Calculations on O interstitial in an O-enriched TaN(001)/a-HfO2/TaN(001) stack (+4.8 O/nm²) (at interface 1, 2.2 Å away from the last atomic plane of the electrode, 8.0×10¹³ cm⁻²) with DFT-r2SCAN (remark: one site in one model) yield a Bader charge transfer from defect to electrode, in electrons gained by the electrode of -1.06, a shortest bond distance from the O atom, to a neighboring Ta of 1.99 Å and a net Bader charge of the O atom of -1.25 e.

Calculations on an O atom (neighbours Ga at 1.82 Å (which has 4 O), Ga at 1.88 Å (4 O), Ga at 1.98 Å (5 O); 2.35 Å from the defect) at interstitial H (charge 0; as unbonded H; nearest metals Ga at 2.4 Å, Ga at 2.7 Å, Ga at 2.8 Å, Ga at 2.9 Å and Ga at 3.0 Å) in Ga2O3 in the amorphous state with HSE06 on r2SCAN geometries (remark: a learned potential made the glass; this form is never the stable one in HSE06) yield a l = 0 component of the spin population in the atom's PAW augmentation sphere of 0.005 electrons and an on-site p spin magnetisation within the PAW radius of 0.041 electrons.